DFT results

r2SCAN meta-GGA predicts that MgTiB₄ in #71 (remark: doubtful: it includes the strain energy of another functional's geometry) has an excess enthalpy over a mechanical mixture of P6/mmm MgB₂ and P6/mmm TiB₂ of 71.03 meV atom⁻¹.